When a Sn–La defect pair (SnHf–LaHf) in baddeleyite-type hafnium(IV) oxide (charge 0, spin 1/2, about C1 symmetry, nucleus: Hf with 7 O at 2.03 to 2.21 Å, 2.18 Å from the atom with the most spin) is calculated with r2SCAN on HSE06 geometries (remark: the isotropic part lacks core polarization), the isotropic hyperfine coupling constant of ¹⁷⁷Hf is -10.3 MHz and the ¹⁷⁷Hf anisotropic hyperfine parameter b (A∥ = a + 2b) is -0.55 MHz.